crystal & symmetry & method & m_e* [mₑ] \\
\hline
K2NaSbO4 & I-4 & DFT-r2SCAN & 0.50 \\